Relaxed structures from a DFT study of the aqueous oxidation of the Ge-Si bond of Ge(OH)3-SiH3 (a cluster model of SiGe) by peracetic acid with HF; 3 further explicit waters, its parts already together, multistep oxidation

They can include metastable forms and fragments. Learned potentials proposed many of the starting structures.

The reactants' complex (2 C, 1 F, 1 Ge, 17 H, 9 O and 1 Si atoms, singlet), relaxed in B3LYP-D4 in a continuum of water:
31
pbc="F F F"
O -1.532 3.058 0.936
Ge -1.004 1.593 0.045
O -1.646 0.367 1.204
O 0.798 1.624 0.21
Si -1.782 1.303 -2.206
O 1.26 -1.55 -0.268
O 1.128 -1.863 -1.657
C 1.418 -0.823 -2.46
C 1.347 -1.225 -3.901
O 1.708 0.286 -2.051
F -0.985 -2.06 0.658
O 1.775 1.143 2.678
O -0.434 0.126 3.454
O -0.241 -2.401 3.123
H -1.339 3.877 0.452
H -1.453 -0.578 0.919
H 1.224 1.072 -0.486
H -3.235 1.589 -2.211
H -1.516 -0.101 -2.59
H -1.046 2.247 -3.076
H 0.319 -1.778 0.085
H 2.361 -1.158 -4.325
H 0.707 -0.504 -4.43
H 0.959 -2.243 -4.028
H 2.002 1.989 3.094
H 0.489 0.536 3.242
H 1.485 1.366 1.753
H -0.327 -0.9 3.437
H -0.985 0.314 2.608
H -0.893 -2.923 3.615
H -0.561 -2.383 2.176

The products' complex (2 C, 1 F, 1 Ge, 17 H, 9 O and 1 Si atoms, singlet), relaxed in B3LYP-D4 in a continuum of water:
31
pbc="F F F"
O 0.801 -0.778 -0.47
Ge 0.055 -0.25 1.299
O -1.042 -1.663 1.042
O 1.727 -0.352 1.906
Si -1.141 2.047 -0.617
O -0.479 1.342 0.713
O -0.936 -1.291 -2.373
C -2.124 -1.586 -2.217
C -3.1 -1.673 -3.349
O -2.647 -1.835 -1.035
F -0.653 0.029 2.972
O 2.586 0.805 -1.517
O 2.106 -0.069 4.592
O 3.458 1.552 0.936
H 1.487 -0.159 -0.89
H -1.614 -1.782 1.818
H 1.78 -0.236 2.89
H -0.187 2.055 -1.754
H -1.474 3.444 -0.249
H -2.376 1.337 -1.034
H 3.138 2.419 1.229
H -2.583 -1.592 -4.312
H -3.826 -0.85 -3.249
H -3.663 -2.617 -3.29
H 0.128 -1.013 -1.178
H 2.964 1.207 -0.691
H 2.127 1.53 -1.969
H 1.595 0.66 4.98
H 3.032 0.171 4.756
H -1.977 -1.751 -0.283
H 2.838 0.899 1.345

An intermediate (2 C, 1 F, 1 Ge, 17 H, 9 O and 1 Si atoms, singlet), relaxed in B3LYP-D4 in a continuum of water:
31
pbc="F F F"
O -1.026 0.538 -0.589
Ge 0.253 0.784 -1.817
O 1.507 1.818 0.083
O 1.598 -0.407 -1.623
Si 0.602 3.007 -2.604
O -1.245 1.983 1.555
O -1.505 0.923 2.478
C -0.401 0.243 2.848
C -0.74 -0.846 3.814
O 0.711 0.485 2.415
F -0.564 -0.104 -3.213
O 1.605 -1.784 0.792
O -1.115 -2.017 0.155
O -1.122 -2.745 -2.532
H -1.137 -2.399 -0.753
H 2.446 1.582 0.029
H 1.559 -1.084 -2.319
H 0.071 3.104 -3.982
H -0.128 3.908 -1.686
H 2.06 3.254 -2.575
H -1.167 1.477 0.675
H -0.035 -0.8 4.657
H -1.774 -0.775 4.172
H -0.594 -1.808 3.297
H 1.188 1.412 0.919
H 1.509 -1.093 1.471
H 1.692 -1.28 -0.049
H -0.174 -2.086 0.438
H -1.102 -0.419 -0.287
H -1.978 -3.031 -2.886
H -0.993 -1.84 -2.882

An intermediate (2 C, 1 F, 1 Ge, 17 H, 9 O and 1 Si atoms, singlet), relaxed in B3LYP-D4 in a continuum of water:
31
pbc="F F F"
O 2.498 0.806 1.774
Ge 0.771 0.421 2.35
O 0.638 -1.087 1.026
O -0.049 1.688 0.914
Si -3.192 -1.351 1.795
O -1.862 -1.289 0.393
O -2.002 -0.063 -0.35
C -1.69 -0.193 -1.658
C -1.891 1.107 -2.379
O -1.317 -1.235 -2.156
F -4.309 -1.585 3.092
O 1.969 -0.769 -1.233
O 1.324 1.881 -1.283
O 4.235 -0.504 0.154
H 3.654 -0.049 0.818
H -0.34 -1.252 0.791
H 0.515 1.8 0.072
H -4.251 -1.29 0.755
H -2.688 -0.056 2.32
H -2.461 -2.616 2.083
H 1.593 0.939 -1.405
H -1.964 1.955 -1.688
H -1.06 1.255 -3.083
H -2.826 1.032 -2.958
H 4.551 -1.305 0.6
H 1.129 -0.986 0.151
H 2.899 -0.802 -0.883
H 2.986 1.28 2.468
H 2.152 2.368 -1.154
H -0.909 1.34 0.602
H 1.896 -1.439 -1.93

An intermediate (2 C, 1 F, 1 Ge, 17 H, 9 O and 1 Si atoms, singlet), relaxed in B3LYP-D4 in a continuum of water:
31
pbc="F F F"
O -0.659 -0.361 1.104
Ge 1.13 -0.749 1.109
O 1.473 1.142 0.92
O 1.854 -0.727 2.771
Si 2.226 -1.613 -0.831
O 0.568 2.154 -1.282
O 0.284 0.969 -2.03
C -1.034 0.749 -2.202
C -1.264 -0.497 -2.998
O -1.903 1.469 -1.744
F 0.615 -2.655 1.472
O -1.828 1.813 0.921
O -1.933 -2.822 0.828
O 0.042 3.112 2.056
H -1.239 -1.154 1.022
H 2.425 1.318 0.965
H 1.819 -1.623 3.141
H 2.967 -0.551 -1.552
H 3.174 -2.667 -0.392
H 1.196 -2.207 -1.714
H 0.943 1.757 -0.417
H -2.116 -0.337 -3.672
H -1.527 -1.298 -2.288
H -0.371 -0.797 -3.559
H -1.347 0.867 1.02
H -1.847 1.963 -0.059
H -1.159 2.473 1.343
H -1.008 -3.026 1.105
H -2.487 -3.088 1.578
H 0.315 3.953 1.658
H 0.693 2.433 1.726

An intermediate (2 C, 1 F, 1 Ge, 17 H, 9 O and 1 Si atoms, singlet), relaxed in B3LYP-D4 in a continuum of water:
31
pbc="F F F"
O -0.471 -0.365 1.745
Ge 1.289 -0.486 1.272
O 2.006 -0.52 2.942
O 1.518 1.297 0.788
Si 2.229 -1.988 -0.408
O 0.061 2.044 -1.272
O -0.138 0.806 -1.957
C -1.406 0.355 -1.879
C -1.59 -0.839 -2.761
O -2.268 0.886 -1.204
F 0.646 -2.864 -0.435
O -1.807 1.697 1.306
O -1.784 -2.404 0.579
O 0.056 3.361 1.84
H -1.012 -1.107 1.355
H 2.943 -0.773 2.928
H 2.445 1.488 0.57
H 3.492 -1.112 -0.233
H 2.89 -3.249 0.029
H 2.049 -1.661 -1.849
H 0.637 1.752 -0.495
H -2.388 -1.472 -2.354
H -0.656 -1.405 -2.867
H -1.897 -0.478 -3.757
H -1.249 0.826 1.531
H -1.967 1.624 0.326
H -1.15 2.47 1.475
H -0.971 -2.658 0.086
H -2.398 -2.071 -0.094
H 0.147 4.129 1.254
H 0.742 2.716 1.539

An intermediate (2 C, 1 F, 1 Ge, 17 H, 9 O and 1 Si atoms, singlet), relaxed in B3LYP-D4 in a continuum of water:
31
pbc="F F F"
O 1.312 1.949 -0.289
Ge -0.15 3.496 0.276
O -1.186 2.199 1.133
O -1.11 3.215 -1.316
Si 2.447 -2.203 -0.576
O 0.688 -1.651 0.031
O 0.774 -0.521 0.921
C 0.197 -0.702 2.133
C -0.386 -2.038 2.447
O 0.2 0.27 2.868
F 3.917 -2.845 -1.205
O -2.743 0.245 0.276
O -0.514 1.102 -2.856
O -1.251 -0.889 -1.439
H 1.119 1.079 0.129
H -0.732 1.819 1.908
H -1.032 3.991 -1.894
H 2.814 -2.449 0.841
H 2.684 -0.835 -1.102
H 1.595 -3.16 -1.335
H -3.547 0.627 -0.109
H -0.765 -2.027 3.475
H 0.373 -2.823 2.321
H -1.202 -2.257 1.743
H 2.217 2.177 -0.017
H -1.9 -0.454 -0.76
H -2.187 1.024 0.579
H -0.715 1.899 -2.287
H 0.449 1.108 -2.969
H -0.917 -0.114 -2.034
H -0.447 -1.229 -0.892

An intermediate (2 C, 1 F, 1 Ge, 17 H, 9 O and 1 Si atoms, singlet), relaxed in B3LYP-D4 in a continuum of water:
31
pbc="F F F"
O 1.382 1.9 -0.214
Ge -0.081 3.495 0.249
O -1.169 2.243 1.104
O -0.988 3.178 -1.363
Si 2.656 -2.072 -0.97
O 0.556 -1.718 0.151
O 0.643 -0.566 0.993
C 0.062 -0.711 2.22
C -0.584 -2.013 2.547
O 0.129 0.267 2.936
F 4.089 -2.403 -1.74
O -2.883 0.326 0.348
O -0.288 0.992 -2.831
O -1.312 -1.042 -1.363
H 1.128 1.037 0.182
H -0.765 1.908 1.923
H -0.862 3.926 -1.969
H 3.05 -2.131 0.449
H 2.331 -0.729 -1.484
H 1.788 -3.163 -1.452
H -3.657 0.748 -0.052
H -0.975 -1.965 3.569
H 0.143 -2.832 2.448
H -1.399 -2.211 1.835
H 2.268 2.098 0.134
H -1.954 -0.571 -0.767
H -2.275 1.074 0.599
H -0.529 1.791 -2.292
H 0.674 0.918 -2.739
H -0.944 -0.324 -1.944
H -0.234 -1.449 -0.506

An intermediate (2 C, 1 F, 1 Ge, 17 H, 9 O and 1 Si atoms, singlet), relaxed in B3LYP-D4 in a continuum of water:
31
pbc="F F F"
O -0.311 0.034 1.955
Ge 1.528 -0.279 1.54
O 2.208 -0.558 3.19
O 1.878 1.494 1.22
Si 2.288 -1.931 -0.117
O 0.899 2.522 -0.977
O 0.804 1.342 -1.78
C -0.449 0.863 -1.875
C -0.492 -0.367 -2.723
O -1.404 1.371 -1.313
F 0.599 -2.501 -0.227
O -1.371 2.277 1.298
O -1.743 -1.782 0.933
O -3.44 -0.483 -0.766
H -0.955 -0.688 1.566
H 2.024 0.178 3.798
H 2.832 1.677 1.23
H 3.641 -1.247 0.17
H 2.715 -3.275 0.357
H 2.272 -1.591 -1.563
H 1.285 2.146 -0.119
H -0.535 -1.232 -2.042
H 0.398 -0.458 -3.357
H -1.408 -0.35 -3.33
H -0.695 0.96 1.725
H -1.33 2.183 0.32
H -0.802 3.034 1.507
H -1.025 -2.163 0.383
H -2.383 -1.362 0.304
H -2.849 0.259 -1.016
H -4.179 -0.072 -0.292

An intermediate (2 C, 1 F, 1 Ge, 17 H, 9 O and 1 Si atoms, singlet), relaxed in B3LYP-D4 in a continuum of water:
31
pbc="F F F"
O -0.803 -0.246 2.108
Ge 1.202 -0.308 2.553
O 1.004 0.99 3.876
O 1.55 0.932 1.104
Si 2.434 -2.024 -1.394
O 0.355 1.393 -1.14
O 0.022 0.144 -1.748
C -1.311 -0.05 -1.853
C -1.599 -1.28 -2.659
O -2.137 0.705 -1.383
F 1.206 -2.435 -0.394
O -1.822 1.971 1.139
O -1.446 -2.354 0.624
O 0.494 3.404 1.573
H -1.099 -0.997 1.517
H 0.655 1.837 3.553
H 2.481 0.858 0.841
H 3.494 -3.028 -1.165
H 1.918 -2.09 -2.775
H 2.885 -0.671 -1.024
H 0.787 1.111 -0.261
H -2.504 -1.761 -2.266
H -0.754 -1.978 -2.657
H -1.793 -0.962 -3.696
H -1.196 0.615 1.747
H -1.853 1.718 0.194
H -1.059 2.593 1.223
H -0.683 -2.454 0.028
H -2.216 -2.266 0.042
H 0.773 4.049 0.906
H 1.016 2.585 1.385

An intermediate (2 C, 1 F, 1 Ge, 17 H, 9 O and 1 Si atoms, singlet), relaxed in B3LYP-D4 in a continuum of water:
31
pbc="F F F"
O 0.586 0.156 1.298
Ge -1.092 -0.669 1.664
O -2.16 0.836 0.662
O -1.194 0.252 3.292
Si -0.643 -3.484 -1.256
O -0.145 -1.869 -1.559
O 0.977 -1.91 -2.464
C 1.978 -1.073 -2.084
C 3.084 -1.11 -3.092
O 1.939 -0.398 -1.081
F 1.951 1.779 2.367
O -1.52 3.346 1.24
O -0.314 2.787 3.597
O -1.757 0.424 -1.953
H 1.339 1.056 1.898
H -2.046 0.736 -0.328
H -1.911 -0.095 3.846
H -1.919 -3.27 -0.553
H -0.807 -4.17 -2.554
H 0.378 -4.148 -0.42
H 0.599 2.636 3.279
H 4.034 -1.248 -2.556
H 3.109 -0.132 -3.598
H 2.941 -1.905 -3.834
H -1.919 1.789 0.885
H -2.305 3.898 1.382
H -1.093 3.258 2.135
H 0.977 -0.125 0.445
H -0.693 1.869 3.586
H -1.158 -0.35 -1.909
H -1.22 1.135 -2.336

An intermediate (2 C, 1 F, 1 Ge, 17 H, 9 O and 1 Si atoms, singlet), relaxed in B3LYP-D4 in a continuum of water:
31
pbc="F F F"
O 0.454 -0.256 1.747
Ge -1.395 -1.052 2.036
O -2.268 0.588 1.252
O -1.524 -0.258 3.707
Si -1.027 -3.167 -1.605
O -0.268 -1.648 -1.352
O 0.858 -1.553 -2.248
C 1.954 -1.033 -1.637
C 3.072 -0.894 -2.621
O 1.982 -0.722 -0.468
F 0.849 2.163 1.967
O 0.737 2.551 -0.627
O -1.601 2.834 2.423
O -1.405 0.954 -1.179
H 0.612 0.765 1.868
H -1.984 0.746 0.287
H -1.579 -0.935 4.399
H -2.225 -3.026 -0.758
H -1.347 -3.302 -3.04
H -0.114 -4.235 -1.151
H -0.621 2.661 2.327
H 3.981 -1.321 -2.173
H 3.24 0.182 -2.787
H 2.847 -1.384 -3.576
H -2.074 1.452 1.747
H 0.569 3.49 -0.792
H 0.811 2.467 0.362
H 0.883 -0.51 0.895
H -1.774 2.818 3.377
H -0.626 1.551 -1.031
H -1.018 0.074 -1.349

The reactants' complex (2 C, 1 F, 1 Ge, 17 H, 9 O and 1 Si atoms, singlet), relaxed in B3LYP-D4 in a continuum of water:
31
pbc="F F F"
O 1.364 -0.687 -0.214
Ge 0.636 -0.623 -1.852
O -0.319 -2.12 -2.047
O -0.536 0.777 -1.673
Si 2.153 -0.316 -3.677
O -1.534 1.734 0.57
O -2.021 0.634 1.341
C -1.337 0.46 2.496
C -2.021 -0.558 3.356
O -0.338 1.086 2.784
F -1.771 -2.765 0.24
O 1.756 1.686 0.95
O 0.987 3.126 -1.296
O 0.184 -2.262 1.546
H 1.555 0.212 0.189
H -0.895 -2.324 -1.279
H -1.168 0.844 -2.409
H 3.037 -1.501 -3.744
H 1.351 -0.172 -4.913
H 2.925 0.915 -3.393
H -1.174 1.281 -0.252
H -2.623 -1.255 2.76
H -1.268 -1.096 3.945
H -2.689 -0.015 4.045
H -0.953 -2.582 0.838
H 0.984 1.649 1.55
H 1.495 2.307 0.23
H 0.382 2.395 -1.548
H 0.408 3.886 -1.134
H 0.736 -3.049 1.674
H 0.691 -1.668 0.917
